Calculated properties

formula; symmetry; system; lab value; functional; remark; electron effective mass [m_e]
Hf3 Se8 Zr1; -; 2D sheet, uniaxially strained by +1.5% along a shortest lattice vector; -; PBE; -; 0.34
PbSi2C3; Imm2; +1.6% uniaxial strain along [010]; -; PBEsol+D3(BJ); -; 0.27
rhombohedral In1 N4 Sc1 Y2; R3m, rhombohedral; -; -; WC; -; 0.35
willemite-II trisilicon tetranitride; -; +2.4% strain applied along the [001] axis; Si3N4 (amorphous): electron mass 0.5 m_e (film, approximate value); GFN1-xTB (tight binding); -; 0.75
NaO3F; P213; -; -; r2SCAN; -; 4.59
rhombohedral Ba1 Fe2 O6 Zr1; R3, rhombohedral; -; -; PBE; doubtful; 7.09
orthorhombic Br1 Cl2 Cs3; Immm, orthorhombic; -; -; r2SCAN; -; 0.39
TaVO5; P2/m; at 10 GPa; -; BLYP; doubtful; 0.70
In3GaSe2S2; P3m1; -2% biaxial strain in the (0001) plane; -; PBEsol+D3(BJ); -; 0.12
LaAlTa2S8; C2; -; -; PBE; doubtful; 1.66
Cs3CdBr5; I4/mcm; on the lattice of Cs3ZnBr5; -; PBEsol; -; 0.42
monoclinic Al1 Ga1 In4 N6; Cm, monoclinic; -1.2% strain applied along the [100] axis; -; r2SCAN; -; 0.11
Bi1 S3 Sb1; -; 2D sheet; -; LDA; -; 0.14
monoclinic Hf1 O8 Zr3; C2/m, monoclinic; pressurized to 8 GPa; -; LDA; -; 0.71
orthorhombic O6 Si2 Ti1; C222, orthorhombic; under biaxial strain of +1.5% in the (001) plane; -; PBE; doubtful; 3.20
monoclinic Mg1 O2 Sn1; P2_1/m, monoclinic; +1% [010] uniaxial strain, lateral dimensions fixed; -; PBEsol; -; 0.66